Calculated properties

Q: What does a photovoltaic cell's simulation (drift-diffusion, with HSE06's gap and AMSET on r²SCAN's bands) give for TlYTe4 (space group P4/nbm)?
A: The power conversion efficiency under 638 nm laser illumination is 1.22 %, the FF under 638 nm laser irradiation is 36 %, the short-circuit current per unit incident power under 638 nm laser illumination is 506 mA/W and the open-circuit voltage (VOC) at a laser wavelength of 638 nm is 0.07 V.